DFT (PBEsol) predicts that atomic carbon adsorbed on the (110) surface of Mo [Im-3m, No. 229] (unreconstructed, with the step along [1-11], on the vicinal (5 4 -1) surface with terraces 11.5 Å wide, one C per 8.1 Å of step, with C at the step, bonded to 1 Mo of the step's edge, 1 Mo of the terrace and 2 Mo of the step's foot) has a z − z(unrelaxed step edge) of -0.87 Å, a lateral offset from the unrelaxed step edge toward the lower terrace of 2.11 Å and a shortest carbon-molybdenum distance of 2.09 Å.

optB88-vdW//rev-vdW-DF2 predicts that the reaction H2O* + I* → HI* + OH* on Al/Rh-terminated RhAl(110) (remark: the same calculation in rev-vdW-DF2 missed its lab check) has an E_act vs. separately adsorbed reactants of 1.22 eV.

DFT-LDA predicts that polar orthorhombic (Pca21) Hf0.5Zr0.5O2 with W on 12.5% of the cation sites and compensating vacancies on 6.25% of the cation sites (stress-free, one quasi-random Zr14Hf12W4O64 cell) (remark: not checked against measurements) has a mean optical dielectric constant of 5.41.

HSE06 hybrid DFT predicts that Sn on Te's site in free-standing monolayer 2H-MoTe2 (remark: such sites, shapes and spins missed their lab check) has a Sn–Mo bond length to the nearest neighbor (q = -1) of 2.74 Å, a Bader charge of Sn for the defect in charge state -1 of 0.17 e, a N_↑ − N_↓ (q = -2) of 0.0 μB, a Sn–Mo bond length to the nearest neighbor (q = -2) of 2.86 Å and a Bader charge of Sn for the defect in charge state -2 of 0.08 e.